First-principles data

| crystal | space group | system | theory | remark | result |
|---|---|---|---|---|---|
| 4H-CSi | P63mc | complex of a C-on-Si antisite and a native C interstitial, 4H polytype, charge +2, Cs symmetry, atom: one of the defect's two C, with 3 C as neighbours | r2SCAN | - | single-atom (Einstein) wavenumber (stiffest axis, with all other atoms held) 1117 cm-1; single-atom (Einstein) wavenumber (middle axis, with all other atoms held) 902 cm-1; single-atom (Einstein) wavenumber (softest axis, with all other atoms held) 674 cm-1 |
| monoclinic HfO2 | - | complex of substitutional C on the O site and substitutional Ti on the Hf site, charge +2, at a 3-fold site of O, C1 symmetry, atom: the defect's C, with 2 O, 1 Ti and 2 Hf as neighbours | r2SCAN | - | single-atom (Einstein) wavenumber (stiffest axis, with all other atoms held) 812 cm-1; single-atom (Einstein) wavenumber (middle axis, with all other atoms held) 693 cm-1; single-atom (Einstein) wavenumber (softest axis, with all other atoms held) 505 cm-1 |
| quartz (O2Si) | P3221 | complex of substitutional S on the O site and a F interstitial, charge 0, C1 symmetry, atom: the defect's F, with 1 Si as neighbours | RPBE at r2SCAN's lattice | - | single-atom (Einstein) wavenumber (stiffest axis, with all other atoms held) 671 cm-1 |
| diamond cubic Si | - | complex of B on a lattice site and Pt on a lattice site, charge +1, C3v symmetry, atom: the defect's B, with 3 Si and 1 Pt as neighbours | r2SCAN | - | single-atom (Einstein) wavenumber (stiffest axis, with all other atoms held) 549 cm-1; single-atom (Einstein) wavenumber (middle axis, with all other atoms held) 541 cm-1; single-atom (Einstein) wavenumber (softest axis, with all other atoms held) 445 cm-1 |
| β-N4Si3 | - | complex of substitutional C on the Si site and substitutional Hf on the Si site, charge +1, C1 symmetry, atom: the defect's C, with 3 N as neighbours | r2SCAN | - | single-atom (Einstein) wavenumber (stiffest axis, with all other atoms held) 1155 cm-1; single-atom (Einstein) wavenumber (middle axis, with all other atoms held) 1095 cm-1; single-atom (Einstein) wavenumber (softest axis, with all other atoms held) 636 cm-1 |
| beta-Ga2O3 | - | N interstitial, charge 0, at a 3-fold site of O, C1 symmetry, atom: the defect's N, with 1 O and 2 Ga as neighbours | r2SCAN | - | single-atom (Einstein) wavenumber (stiffest axis, with all other atoms held) 940 cm-1; single-atom (Einstein) wavenumber (middle axis, with all other atoms held) 761 cm-1; single-atom (Einstein) wavenumber (softest axis, with all other atoms held) 308 cm-1 |
| alpha-Al2O3 | R-3c | C on Al's site next to interstitial H, charge +2, C1 symmetry, atom: the defect's C, with 3 O as neighbours | r2SCAN | may depend on the cell's size and k-points | single-atom (Einstein) wavenumber (stiffest axis, with all other atoms held) 1290 cm-1; single-atom (Einstein) wavenumber (middle axis, with all other atoms held) 1287 cm-1; single-atom (Einstein) wavenumber (softest axis, with all other atoms held) 728 cm-1 |
| diamond-cubic Ge | Fd-3m | complex of an O interstitial and an O interstitial, at the measured lattice, charge 0, Cs symmetry, atom: the other of the defect's two O, with 2 Ge as neighbours | r2SCAN | - | single-atom (Einstein) wavenumber (stiffest axis, with all other atoms held) 747 cm-1; single-atom (Einstein) wavenumber (middle axis, with all other atoms held) 465 cm-1; single-atom (Einstein) wavenumber (softest axis, with all other atoms held) 155 cm-1 |
| wurtzite GaN | - | substitutional Si on the Ga site, charge +1, C3v symmetry, atom: the defect's Si, with 4 N as neighbours | r2SCAN | - | single-atom (Einstein) wavenumber (stiffest axis, with all other atoms held) 540 cm-1; single-atom (Einstein) wavenumber (middle axis, with all other atoms held) 539 cm-1; single-atom (Einstein) wavenumber (softest axis, with all other atoms held) 528 cm-1 |
| Si2N2O | Cmc21 | F on O's site next to N on O's site, charge 0, Cs symmetry, atom: the defect's N, with 2 Si as neighbours | r2SCAN | - | single-atom (Einstein) wavenumber (stiffest axis, with all other atoms held) 1190 cm-1; single-atom (Einstein) wavenumber (middle axis, with all other atoms held) 469 cm-1; single-atom (Einstein) wavenumber (softest axis, with all other atoms held) 306 cm-1 |
| wurtzite AlN | - | complex of a H interstitial and a native N interstitial, charge 0, C1 symmetry, atom: the defect's H, with 1 N as neighbours | r2SCAN | - | single-atom (Einstein) wavenumber (stiffest axis, with all other atoms held) 3190 cm-1; single-atom (Einstein) wavenumber (middle axis, with all other atoms held) 1437 cm-1; single-atom (Einstein) wavenumber (softest axis, with all other atoms held) 936 cm-1 |
| monoclinic O2Zr | - | complex of substitutional N on the O site and substitutional Nb on the Zr site, charge 0, at a 4-fold site of O, C1 symmetry, atom: the defect's N, with 1 Nb, 3 Zr and 4 O as neighbours | PBEsol at r2SCAN's lattice | - | single-atom (Einstein) wavenumber (stiffest axis, with all other atoms held) 661 cm-1 |